Simulation summary

CsScSi2O5(OH)2 [P21]; r²SCAN+rVV10; density ρ 3.38 g cm⁻³; E_compound − E_competing phases 45 meV atom⁻¹; cohesive energy of the solid 5.67 eV per atom